Calculated properties

[PBEsol ΔSCF on r²SCAN+rVV10 geometries] AlN(10-10) with one NH2 on each surface Al atom and one H on each surface N atom, N atom (in CH6AlN2; bonded to 2 H and N; accepting an H bond from N) of the adsorbed product of the step N-AlMe2* + N2H4 → N-AlMe(NHNH2)* + CH4 (earlier: AlMe3 monomer binds at N-H and loses Me as CH4), coverage 1.08 per nm² (remark: not checked against measurements; the product may have lower forms): N 1s binding energy minus that of N bonded to 2 H and N in gaseous N2H4 = -1.91 eV
[r2SCAN meta-GGA] amorphous In-Ga-O with In:Ga = 1:1, nearest metal to an H on metal at interstitial H (charge -1) (remark: such values missed their lab check, which had only other elements; a learned potential made the glass; some sites include a lasting rearrangement of the glass; most sites probably have a lower form): mean absolute nuclear quadrupole coupling constant C_Q of indium-115 across 12 sites where that atom is indium = 277 MHz, ¹¹⁵In C_Q magnitude (min. of 12 In sites) = 174 MHz, highest absolute value of C_Q(¹¹⁵In) across 12 sites occupied by indium = 448 MHz, ¹¹⁵In NQCC (C_Q) magnitude scatter (1σ, N = 12 In sites) = 89 MHz, magnitude of the ¹¹⁵In quadrupole coupling constant C_Q (e²qQ/h), mean of 4 sites bonded to 4 O and 1 H = 230 MHz, magnitude of the ¹¹⁵In quadrupole coupling constant C_Q (e²qQ/h), mean of 6 sites bonded to 5 O and 1 H = 258 MHz
[transition-state theory on r²SCAN+rVV10] non-crystalline GeSe2, reaction Ge-Se + H2O → Ge-OH + H-Se of one molecule with one Ge-Se bond, at one 2.36 Å bond picked as typical, with the attacked Ge bonded to 4 Se, and the leaving Se to 2 Ge at an angle of 95° to the bond (remark: not checked against measurements; a learned potential made the glass; a higher saddle may lie on the way; no tunnelling or back reaction): lg A at 900 °C (prefactor A in s⁻¹, incl. ZPVE contribution) = 10.9
[r2SCAN meta-GGA] amorphous In-Ga-Zn oxide (In:Ga:Zn = 1:3:2), Zn atom (bonded to 4 O; 2.44 Å from the defect) at interstitial H (charge +1; as a hydroxyl; nearest metals Zn at 2.4 Å, In at 2.5 Å, Zn at 2.6 Å, Ga at 2.8 Å and Zn at 3.5 Å) (remark: not checked against measurements; a learned potential made the glass; without the cell's charged background, about 0.2 eV higher per unit of positive charge; with the core hole its sign may differ): initial-state ΔBE(Zn 1s) vs. the Zn mean in the defect-free film = 0.07 eV, initial-state chemical shift of the Zn 1s XPS binding energy from the same atom's defect-free value = 0.45 eV
[HSE06 hybrid DFT] Ge, complex of O in an interstitial position and substitutional Sb, at the measured lattice, charge +1, C1 symmetry: ⟨d(O–Ge)⟩ (defect O, 2 neighbors, 64-site cell, 1 k-point) = 1.766 Å
[rev-vdW-DF2 on r²SCAN+rVV10 geometries] Si-rich a-SiN:H with 13 at.% H (Si52N56H16 model), reaction Si-H + NH3 → Si-NH2 + H2 of one molecule with one Si-H bond, at one 1.48 Å bond picked as typical, with the attacked Si bonded to H at 1.48, N at 1.75, N at 1.77 and Si at 2.41 Å, and the leaving H to 1 Si (remark: not checked against measurements; the glass is a bond-switching model; other bonds change too): ΔE(free molecule + empty glass → pre-reaction complex) = -0.51 eV
[r2SCAN meta-GGA] Ti (space group P63/mmc), free-standing 0.7 nm thick (0001) film, 3 atomic layers, 300 K, current along [1-100] (remark: not checked against measurements; magnetic here, unlike the bulk, perhaps spuriously; functionals differ widely on its moments): ballistic conductance per width G/W at -0.2 eV relative to the Fermi level = 7.99 G₀/nm, ballistic conductance per width G/W at -0.1 eV relative to the Fermi level = 8.25 G₀/nm, ballistic conductance per width G/W at +0.1 eV relative to the Fermi level = 6.91 G₀/nm, ballistic conductance per width G/W at +0.2 eV relative to the Fermi level = 6.65 G₀/nm
[r²SCAN+rVV10] Mg substituting for Si at the coincidence interface of Si-terminated CoSi2(111) with two sheets of graphene, one solute atom per 1.10 nm², matched at 3:7 surface cells, rotated by 10.9°, graphene strained by 0.1% and 0.1% (remark: the same calculation in r2SCAN missed its lab check; an idealized interface, with no sites tried inside the graphene): Rice-Wang strengthening potency per solute atom for solute remaining on graphene after fracture (negative for an embrittler) = 2.90 eV, change in the work of separation per unit area with the solute on the graphene fracture surface = 0.42 J m-2
[r2SCAN meta-GGA] single H₂O (molecular or dissociated into 2 OH) in a-InZnO (In:Zn = 2:1) (remark: a learned potential made the glass; not checked against measurements, and a related check on crystals missed): standard deviation of the dissociation energy into two hydroxyls over sites next to voids = 0.37 eV
[ωB97M-V/SMD//B3LYP-D4 with no outer waters] the aqueous conversion of [Zn(CH2N5)2(OH)(H2O)]⁻ (distorted tetrahedral, singlet, ligand bound by 2 ring N) to [Zn(CH2N5)2(OH)]⁻ (trigonal planar, singlet, ligand bound by 2 ring N), balanced by liquid water; ligand, in any protonation state: 5-aminotetrazolate (remark: not checked against measurements): standard ΔG at 25 °C = 17.7 kJ mol⁻¹
[RPBE//r²SCAN+rVV10] HfF4(-111) surface, reaction Hf* + 4 F* + 4 CH4(g) → Hf vacancy + Hf(CH3)4(g) + 4 HF(g) at a top Hf atom (originally bonded to 6 F), 1.78 nm² cell (remark: r2SCAN+rVV10 missed its lab check on which materials etch): net reaction energy per atom removed = 10.72 eV
[ωB97X-D3(BJ)] product complex of the gas-phase ligand exchange Ni(CH2CHCH2)Cp + SiH2I2 → NiCpI + SiH2ICH2CHCH2, singlet: Ni–C distance (bond broken in the reaction) = 2.03 Å, Ni-C MBO (bond broken on reaction) = 1.21, Si–I distance (bond broken in the reaction) = 3.93 Å, Si-I MBO (bond broken on reaction) = 0.00, Ni–I distance (bond formed in the reaction) = 2.48 Å, Ni–I Mayer BO (bond made in the reaction) = 0.92
[HSE06 hybrid DFT] HfO2/SiO2 (IL)/Si(110), Hf atom (bonded to 6 O at 1.94 to 2.70 Å; 2.3 Å from the defect's centre; 1.4 Å into the amorphous HfO2 from the SiO2/HfO2 interface nearest the channel's upper face) at an O vacancy (charge +2; 0.6 Å into the amorphous SiO2 from the SiO2/HfO2 interface nearest the channel's upper face) in a stack (remark: one small model of the interface; includes a wider rearrangement of the stack): hafnium partial atomic charge (IAO scheme, ground state) = 1.59 e
[harmonic transition-state theory on RPBE//rev-vdW-DF2] SiH3N(CH3)2* → SiH2N(CH3)2* + H* over Si-terminated CoSi2(111) in the presence of 6.3 CH2CHCH2 per nm², 1.12 nm² cell (remark: the surface itself rearranges; the search may have missed a lower arrangement of the layer; no saddle, and the path may rise further; may be too fast, as any rise to the separated fragments isn't counted): log₁₀ of the reaction probability per gas-surface collision at 300 °C, without blocking by the layer = -30.8
[rev-vdW-DF2] antiparallel bilayer in AbC AcB stacking made of CdI2-type ZnBr2 lying on PtSe2, sites lettered from the bottom, anions in capitals, strained to a common lattice (remark: not checked against measurements): dipole potential step (upper vacuum relative to lower vacuum) = 245.9 mV, interlayer shear phonon frequency with the layers treated as rigid = 13.7 cm-1, interlayer breathing mode frequency in the rigid-layer approximation = 25.5 cm-1
[HSE06 at r²SCAN's lattice] beta-Ga2O3 (space group C2/m, monoclinic), complex of substitutional Cl on the O site and substitutional Be on the Ga site, charge +2, at a 4-fold site of Ga and a 3-fold site of O, C1 symmetry, local vibrational mode: the highest of 2 (remark: its lab check passed, but had no case like this; the ground state's spin is unsure): ω_harm = 896 cm-1